Rb2Sn2SbAs in P3m1 / r²SCAN+rVV10 / volume: 35.6 Å³/atom
AuLa$_2$RbS$_4$ in Cmcm, #63 / r²SCAN+rVV10 / volume: 26.9 Å³/atom
FeO$_6$SbSr$_2$ in C2/m, #12 / r²SCAN+U / volume: 12.5 Å³/atom
CHfInTi$_2$ in P4/mmm, #123 / r2SCAN meta-GGA / volume: 16.3 Å³/atom